DFT results

DFT-HSE06 gives a barium substitutional on aluminum (Ba_Al) in YAl3N4 (space group Cm) (ordered compound, not a random alloy, Wyckoff site 2a, 4 × N at d_avg = 1.96 Å) (remark: not checked against measurements) a PL band width W(300 K) for electron capture by the 0 state of 0.57 eV. DFT-HSE06 predicts that a copper substitutional on aluminum (Cu_Al) in InAl3As4 (space group P-43m) (chemically ordered alloy) (remark: this method missed its lab check on levels) has a PL band width W(300 K) for electron capture by the -1 state of 0.22 eV.